DFT results

* BaAg2SiTe3Se [Cm]: r²SCAN+rVV10 electron effective mass along a 0.37 mₑ, electron effective mass along the b axis 0.42 mₑ, electron effective mass perpendicular to the ab plane 0.50 mₑ
* CdMn2TiO6 [R3, #146]: r²SCAN+U electron effective mass in the ab plane 3.8 mₑ, m_e*[001] 2.7 mₑ
* Sr2TiTaO6 [P-1]: r²SCAN+U m_e* at 3° from [101] 0.49 mₑ, m_e* at 3° from [10−1] 0.61 mₑ, electron effective mass m* parallel to the reciprocal axis b* 2.7 mₑ
* orthorhombic-I hafnium oxide: r2SCAN meta-GGA electron effective mass along the b axis 1.0 mₑ, electron effective mass along a 1.1 mₑ, m_e*[001] 3.2 mₑ
* C8H10N4NiO6 [P21/c]: r²SCAN+rVV10 m_e*[001] 13 mₑ
* Si2C3H6Cl4 [P-1, #2]: r²SCAN+rVV10 m_e* at 18° from [1−1−1] 1.2 mₑ, m_e* at 11° from [11−1] 1.3 mₑ, m_e* at 12° from [101] 2.8 mₑ
* FeVSbO6 [P4_2nm, #102]: r²SCAN+U electron effective mass in the ab plane 5.7 mₑ
* GdS2 [P21/c]: r2SCAN meta-GGA m_e*[001] 0.36 mₑ, electron effective mass along the b axis 0.37 mₑ, electron effective mass along a 0.61 mₑ